We ran AM05 on rutile niobium dioxide [#136] and found that its average DOS within approximately ±0.2 eV of the Fermi level is 0.497 states/eV per atom.
We ran DFT-PBE on PtNiGeSi [#4] (under uniaxial strain of -1.5% in the [100] direction) and found that its average DOS within approximately ±0.2 eV of the Fermi level is 0.431 states/eV per atom, its ΔE vs. the undeformed cell is 0.921 meV per atom and its longitudinal stress in uniaxial tension (+) or compression (−) is -1.298 GPa.
We ran DFT-PBEsol on a two-dimensional (2D) nanosheet of molybdenum ditelluride (uniaxial ΔL/L0 = -1% along the in-plane direction orthogonal to a shortest lattice vector) (remark: doubtful) and found that its average DOS within approximately ±0.2 eV of the Fermi level is 0.177 states/eV per atom.
We ran LDA+SOC on Ga4C [#215] (under an applied pressure of 4 GPa) and found that its average DOS within approximately ±0.2 eV of the Fermi level is 0.310 states/eV per atom.
We ran TPSS on PdNi3Si4 [Pm] and found that its average DOS within approximately ±0.2 eV of the Fermi level is 0.305 states/eV per atom.
When Fe7W [Im-3m] (+2.25% shear strain between [110] and [001]) is calculated with DFT (LDA), the average DOS within approximately ±0.2 eV of the Fermi level is 0.651 states/eV per atom, the spin polarization around the Fermi energy is 3.27 %, the maximum site-projected spin moment is 2.307 μB, the ΔE vs. the undeformed cell is 2.716 meV per atom and the shear stress τ is 3.451 GPa.
When TiMoRu3Co3 [#99] (under an applied pressure of 6 GPa) is calculated with DFT (LDA), the average DOS within approximately ±0.2 eV of the Fermi level is 1.135 states/eV per atom.
We ran DFT-PBEsol on Pt7Ni [#10] (-1% (001) biaxial strain) and found that its average DOS within approximately ±0.2 eV of the Fermi level is 1.655 states/eV per atom, its spin polarization around the Fermi energy is -21.92 %, its maximum site-projected spin moment is 0.756 μB, its ΔE vs. the undeformed cell is 3.848 meV per atom and its avg. in-plane stress (+ = tension) is -4.472 GPa.
When a sheet of TaNbS2Se2 (+2% uniaxial strain along a shortest lattice vector) is calculated with DFT-PBE, the average DOS within approximately ±0.2 eV of the Fermi level is 0.515 states/eV per atom.
We ran DFT (LDA) on Ni4GeSi3 [Pm] and found that its average DOS within approximately ±0.2 eV of the Fermi level is 0.301 states/eV per atom.
We ran DFT-PBE on PtMg2 [#225] and found that its average DOS within approximately ±0.2 eV of the Fermi level is 0.294 states/eV per atom, its average vF is 9.733 10⁵ m/s, its G_Hill is 25.40 GPa, its aggregate Young's modulus Y (VRH) is 67.90 GPa, its elastic stiffness constant C11 is 109.3 GPa and its elastic stiffness constant C12 is 49.08 GPa.
When VSSe [#187] (-1% (0001) biaxial strain) is calculated with DFT (LDA), the average DOS within approximately ±0.2 eV of the Fermi level is 0.855 states/eV per atom, the spin polarization around the Fermi energy is -10.28 % and the maximum site-projected spin moment is 0.489 μB.
We ran GFN1-xTB (tight binding) on tungsten disulfide [#164] and found that its average DOS within approximately ±0.2 eV of the Fermi level is 0.373 states/eV per atom, its average vF is 4.421 10⁵ m/s and its energy relative to the 2H phase is 262.1 meV per atom.
When ZrTiSi2 [#65] is calculated with DFT-PBE, the average DOS within approximately ±0.2 eV of the Fermi level is 0.556 states/eV per atom.
When ZrTa2C3 [#164] is calculated with DFT-PBE, the average DOS within approximately ±0.2 eV of the Fermi level is 0.286 states/eV per atom.
When AlB2-type scandium diboride is calculated with rSCAN, the average DOS within approximately ±0.2 eV of the Fermi level is 0.282 states/eV per atom and the average vF is 6.299 10⁵ m/s.